Simulation summary

RPBE ΔSCF on r2SCAN+rVV10 geometries predicts that a surface Mo atom (bonded to H and 10 Mo, and to 3 C of the adsorbate; 0.2 Å above the adsorbate-free surface's top heavy atom) beside reacted Mo(C6H6)2 (split into C12H11Mo (on Mo) and H (on Mo)) on clean (110) surface of molybdenum (coverage 0.89 per nm²) (remark: its lab check passed, but had no case like this; other products may be lower) has a Mo 3d5/2 binding energy (referenced to the Fermi level, calibrated to one measured line) of 227.93 eV and a ΔE_B(Mo 3d5/2) relative to the substrate line of 0.03 eV.